CoN5Ti2Y2 (space group R-3m, #166) / r²SCAN (remark: the magnetic order is undecided) / maximum on-site magnetic moment 1.82 μB / saturation magnetization 0.19 T / magnitude of the spin polarisation P at the Fermi energy 70 % / energy of the lowest non-ferromagnetic order relative to the ferromagnetic state 1 meV per magnetic atom